Ba5Sc2Ru2O13 in Cmcm was studied in r2SCAN meta-GGA, where its bulk modulus B equals 138 GPa.

Within r2SCAN meta-GGA, Nb2O3 in C2/c is found to have a bulk modulus B of 227 GPa.

Mg2MnAl2V3O2(PO4)4(OH)F in P1 was studied in r2SCAN+U, where its bulk modulus B equals 60 GPa.

Within r2SCAN meta-GGA, Mg₂SiO₄ in I4̄ is found to have a bulk modulus B of 95 GPa. As measured, Mg2SiO4 (orthorhombic) has a bulk modulus of 129 GPa (single crystal, adiabatic, ultrasonic).